{"compound": "amorphous SiO2 with 4.1 OH per nm²", "system": "reaction O-H* + O-Y(OH)2* → (O)2Y(OH)* + H2O (condensation; following O-H* + YCp3 → O-Y(C5H5)2* + CpH and then O-Y(C5H5)2* + H2O → O-Y(C5H5)(OH)* + CpH and then O-Y(C5H5)(OH)* + H2O → O-Y(OH)2* + CpH; the grafted Y is bonded to two O and one OH of the surface), 1.45 nm² cell", "method": "r2SCAN+rVV10", "remark": "a surface group had already gained or lost an atom, unlike in the equation; one patch of a glass that a learned potential made; the starting fragment isn't quite the equation's", "top of the slab's occupied states referenced to vacuum before the step [eV]": -7.12, "lowest unoccupied energy level of the starting slab with respect to vacuum [eV]": -1.94, "outward dipole moment of the cell at the transition state relative to the unreacted surface [e Å]": 0.63}
{"compound": "reaction ScCp3* → ScCp2* + (Cp)* on Al/Sc-terminated Al3Sc(111) precovered with 6.9 CH3 per nm²", "system": "A = 2.03 nm²", "method": "harmonic transition-state theory on RPBE//rev-vdW-DF2", "remark": "the surface itself rearranges; the layer rearranges into a higher form than its reference, and a lower one may exist; any barrier to entering the layer is left out; only an estimate, as no saddle converged; may be too fast, as any rise to the separated fragments isn't counted", "common logarithm of the reaction probability per surface collision from the gas phase at 300 °C, layer blocking not included": -21.9}
{"compound": "monoclinic hafnium oxide", "system": "Nb incorporated on the Hf sublattice neighboring Y incorporated on the Hf sublattice (Nb_Hf–Y_Hf), charge -1, spin 1/2, about C1 symmetry, nucleus: Hf with 7 O at 2.04 to 2.24 Å, 3.4 Å from the atom with the most spin", "method": "PBEsol on HSE06 geometries", "remark": "hardly checked against measurements for such a metal; the isotropic part lacks core polarization", "¹⁷⁷Hf isotropic hyperfine parameter a_iso [MHz]": 21.8, "dipolar ¹⁷⁷Hf hyperfine coupling constant T (A∥ = a_iso + 2T) [MHz]": 0.44}
{"compound": "amorphous In-Ga-Zn-O (In:Ga:Zn = 10:1:1)", "system": "O atom (neighbours Ga at 1.85 Å (which has 4 O), Zn at 2.07 Å (5 O), In at 2.12 Å (4 O); 3.01 Å from the defect) at an O vacancy (charge 0; the missing O was bonded to 3 In and 1 Ga; nearest metals Ga at 1.7 Å, In at 1.9 Å, In at 2.4 Å, In at 2.9 Å and In at 3.5 Å)", "method": "r2SCAN ΔSCF", "remark": "not checked against measurements; a learned potential made the glass", "ΔEB(O 1s) with respect to the pristine-film O average [eV]": 0.46}
{"compound": "GaSb (gallium antimonide)", "system": "Sn incorporated on the Sb sublattice (Sn_Sb), N_defect = 1e20 cm^-3, charge state -1, free-carrier scattering omitted", "method": "r2SCAN + T-matrix and Boltzmann transport", "remark": "this method missed its lab check on dopants that give free carriers", "average phonon-defect scattering rate at 0.5 THz due to the mass difference only [ns⁻¹]": 3.6e-05, "average phonon-defect scattering rate at 1 THz due to the mass difference only [ns⁻¹]": 0.00082, "average phonon-defect scattering rate at 1.5 THz due to the mass difference only [ns⁻¹]": 0.012, "average phonon-defect scattering rate at 2 THz due to the mass difference only [ns⁻¹]": 0.032, "average phonon-defect scattering rate at 3 THz due to the mass difference only [ns⁻¹]": 0.0082}
{"compound": "rutile TiO2", "space_group": "P42/mnm", "system": "Mn on Ti's site, net spin 4 μB at charge -1 and 5 μB at charge -2", "method": "HSE06", "remark": "the carrier changes its orbital on the way; depends on the cell's size; such barriers missed their lab check, and real ones can be far lower", "Marcus barrier for electron capture in charge state -1 [eV]": 0.01}
{"compound": "gaseous TaCl3(OMe)", "system": "name: trichloro(methoxo)tantalum", "method": "binary-encounter-Bethe (BEB) theory on G0W0 levels//ωB97X-D3(BJ)", "remark": "not checked against measurements", "electron-impact TICS at 50 eV [Å²]": 18.8, "electron-impact TICS at 70 eV [Å²]": 19.7, "electron-impact TICS at 100 eV [Å²]": 19.1, "electron-impact TICS at 200 eV [Å²]": 15.0, "electron-impact TICS at 500 eV [Å²]": 8.72, "electron-impact TICS at 1000 eV [Å²]": 5.26}
{"compound": "bixbyite indium oxide", "space_group": "Ia-3", "system": "Al incorporated on the In sublattice neighboring Ga incorporated on the In sublattice (Al_In–Ga_In), charge +1, spin 1/2, on the In site with 6 O at a mean 2.18 Å and the In site with 6 O at a mean 2.19 Å, about C1 symmetry, nucleus: Ga with 5 O at 1.91 to 2.06 Å, part of the defect, 2.71 Å from the atom with the most spin", "method": "DD-PBE0 on HSE06 geometries", "remark": "the sign means little, as η is near 1", "CQ(⁶⁹Ga) [MHz]": -15.2}